First-principles data

a single C atom inserted into amorphous Ta50N32O18 (in one cell, at the highest saddle of the easiest endless path, with nearby atoms N 1.46, Ta 2.15, Ta 2.17, Ta 2.26, Ta 2.27, Ta 2.60 Å away, without zero-point energy) was studied in r2SCAN meta-GGA (remark: not checked against measurements; for H in metallic glasses such barriers are mostly above the measured ones; a learned potential made the glass), where its activation energy for carbon permeation per atom, relative to diamond equals 2.75 eV.

a single H atom inserted into amorphous Ta50C25N25 (in one cell, at the highest saddle of the easiest endless path, with nearby atoms Ta 1.80, Ta 1.84, C 1.85, Ta 2.19, Ta 2.25 Å away, without zero-point energy) was studied in r2SCAN meta-GGA (remark: not checked against measurements; a cell of the glass isn't fully settled; the settled glass's own saddles weren't calculated, which makes the barrier unsure; for H in metallic glasses such barriers are mostly above the measured ones; a learned potential made the glass), where its Ea for permeation from H2(g) per atom equals 0.93 eV and its activation energy for diffusion equals 1.51 eV.

Within r2SCAN meta-GGA, a single N atom inserted into amorphous Ta4N (mean over cells, without zero-point energy) (remark: not checked against measurements; exchange with the host's own atoms wasn't searched, and may be easier; for H in metallic glasses such barriers are mostly above the measured ones; a learned potential made the glass) is found to have an Ea for permeation from N2(g) per atom of -0.67 eV and an activation energy for diffusion of 2.17 eV.

an extra Cl atom in amorphous Al60Ti40 (in one cell, at the highest saddle of the easiest endless path, with nearby atoms Al 2.24, Ti 2.35, Ti 2.42 Å away, without zero-point energy) was studied in PBEsol on rescaled r²SCAN geometries (remark: not checked against measurements; for H in metallic glasses such barriers are mostly above the measured ones; a learned potential made the glass), where its Ea for permeation from Cl2(g) per atom equals 1.29 eV.